{"formula": "amorphous InGaZnO4 with a low mass density of 5.53 g cm⁻³", "case": "Zn atom (bonded to 4 O; to 5 O without the defect; 2.49 Å from the defect) at an O vacancy holding two H (charge 0; as two H on metals; the missing O was bonded to 2 In and 2 Zn; nearest metals In at 2.0 Å, Zn at 2.2 Å, In at 2.3 Å, Zn at 2.5 Å and Zn at 3.5 Å)", "xc": "DFT (r2SCAN)", "remark": "not checked against measurements; a learned potential made the glass; with the core hole its sign may differ", "Zn 1s binding energy shift in the initial-state approximation, relative to the Zn mean in the pristine film [eV]": 0.06, "Zn 1s binding energy shift in the initial-state approximation, relative to the same atom without the defect [eV]": 0.32}
{"formula": "gas-phase fragmentation reaction [W(C6H6)2]⁺ → [C6H6]⁺ + W(C6H6)", "xc": "ωB97M-V//ωB97X-D3(BJ)", "remark": "not checked against measurements; a ground state's spin is unsure", "ΔE_diss(0 K) [eV]": 8.06}